Calculated properties

LiGeSbTe3 [Imm2, #44]; HSE06 hybrid DFT; theoretical bandgap: 0.0 eV
La4AuTe3 [Cmmm]; HSE06 hybrid DFT; theoretical bandgap: 0.0 eV
Chevrel-phase BiMo6Se8; r2SCAN meta-GGA; K0: 74 GPa
Hg2CdTe2Se [Cmc2_1, #36]; HSE06 hybrid DFT; theoretical bandgap: 0.4 eV